Simulation summary

| crystal | space group | functional | unscreened intraband plasma energy [eV] | lowest unscreened intraband plasma energy over electric-field directions [eV] | first (lowest) plasmon energy [eV] | plasmonic FOM (−Re ε/Im ε) at 633 nm | fraction of incident sunlight absorbed by an opaque specimen [%] | T_lum (film thickness 10 nm) [%] |
|---|---|---|---|---|---|---|---|---|
| MnNi2Al5 | I4/mmm | r2SCAN | 5.07 | 4.99 | 17.55 | 0.12 | 40 | 20 |